{"formula": "Mg2TiO3", "sg": "P-3m1", "xc": "r2SCAN+U", "density [g/cm³]": 4.12, "energy above competing phases [meV/atom]": 55}